Computed values

Calculations on BrCu2N2Nb (P-6m2) (under biaxial strain of +1.5% in the (10-10) plane) with LDA yield an electronic density of states near the Fermi level (within about 0.2 eV) of 0.719 states/eV per atom, a total energy per atom referenced to zero strain of 5.183 meV atom⁻¹ and an avg. in-plane stress (+ = tension) of 4.336 GPa.
Calculations on AuGaIN (R3m) with LDA (remark: doubtful: it relaxed to a cell whose proportions differ from the given one's by over 8%) yield an electronic density of states near the Fermi level (within about 0.2 eV) of 0.426 states/eV per atom and an average band velocity magnitude at E_F of 5.109 10⁵ m/s.